When CH3CH2CH2* → CH3CH2CH* + H* on Mo(321) is calculated with optB88-vdW//rev-vdW-DF2 (remark: the same calculation in rev-vdW-DF2 missed its lab check), the transition-state energy relative to the adsorbed reactant is 0.79 eV. We ran optB88-vdW//rev-vdW-DF2 on the reaction Rh(acac)(CO)2* → Rh(CH3C(O)CHC(CH2)O)(CO)2* + H* on Rh(111) precovered with 10.2 H per nm² (1.57 nm² cell, acac: acetylacetonate) (remark: the same calculation in rev-vdW-DF2 missed its lab check on clean surfaces' barriers) and found that its transition-state energy relative to the adsorbed reactant is 0.56 eV, its saddle-point energy with respect to the gaseous reactant is -2.40 eV and its transition-state energy relative to that on the clean surface, both referenced to the gas phase is 0.44 eV. When the reaction Ti(N(CH3)2)3(Cp)* → Ti(N(CH3)2)2(Cp)* + N(CH3)2* on Al-terminated Al3Ti(110) is calculated with rev-vdW-DF2 (remark: this method missed its lab check), the transition-state energy relative to the adsorbed reactant is 0.58 eV and the saddle-point energy with respect to the gaseous reactant is -0.53 eV. When the reaction Ru(CH3NC(CH3)NCH2)(Me-amd)* → Ru(Me-amd)* + CH3NC(CH3)NCH2* on Ru(0001) (Me-amd: N,N'-dimethylacetamidinate) is calculated with RPBE//rev-vdW-DF2, the transition-state energy relative to the adsorbed reactant is 0.11 eV. We ran r2SCAN+rVV10//rev-vdW-DF2 on the reaction Ir(cyclo[CH2CHCHCHCHCH])(EtCp)* → Ir(EtCp)* + cyclo[CH2CHCHCHCHCH]* on Ir(211) (remark: the same calculation in rev-vdW-DF2 missed its lab check; close to its periodic image, so may depend on the cell's size; an earlier saddle may be higher) and found that its transition-state energy relative to the adsorbed reactant is 0.09 eV. When BBB* dissociation to B2* + B* on the (110) face of the γ phase of TiAl, Al-terminated is calculated with RPBE//rev-vdW-DF2 (remark: the saddle has no imaginary mode on a rigid slab; the surface itself rearranges), the transition-state energy relative to the adsorbed reactant is 1.31 eV. We ran optB88-vdW//rev-vdW-DF2 on the reaction Ru(acac)(CO)* → Ru(CO)* + acac* on Ru/Si-terminated CsCl-type RuSi(110) (acac: acetylacetonate) (remark: the same calculation in rev-vdW-DF2 missed its lab check) and found that its transition-state energy relative to the adsorbed reactant is 0.97 eV. We ran r2SCAN+rVV10//rev-vdW-DF2 on the dissociation of adsorbed SiH2Cl2 into adsorbed SiHCl2 and H on the Co/Si-terminated CoSi(100) surface (remark: the same calculation in rev-vdW-DF2 missed its lab check; it probably has a faster way to split; the slab's lower magnetic state isn't used) and found that its transition-state energy relative to the adsorbed reactant is 0.34 eV and its saddle-point energy with respect to the gaseous reactant is -1.54 eV. We ran RPBE//rev-vdW-DF2 on SiH3N(C(CH3)(NCH(CH3)2))(CH(CH3)2)* decomposition to SiH3* and iPr-amd* on NiSi(111) with Ni/Si termination (iPr-amd: N,N'-diisopropylacetamidinate) (remark: the reactant is unbound in this method, so this means little) and found that its transition-state energy relative to the adsorbed reactant is 0.83 eV.